{"compound": "hydroxylated monoclinic HfO2(-111), with 2.3 terminal OH, 2.3 bridging OH and 2.3 H2O per nm²", "system": "recoil ejection of OH from the surface, T = 0 K, supercell area 1.31 nm², one trajectory following a 8.088 eV outward normal recoil of the whole OH species, with its O atom 0.56 Å deeper than the topmost atom and 1 O–Hf bond to the surface", "method": "r2SCAN molecular dynamics", "remark": "the fragment may still share charge with the slab where its flight was stopped", "restoring force on OH at 50.29 fs [eV/Å]": 0.80, "restoring force on OH at 59.24 fs [eV/Å]": 0.54, "restoring force on OH at 70.11 fs [eV/Å]": 0.35, "restoring force on OH at 81.09 fs [eV/Å]": 0.19}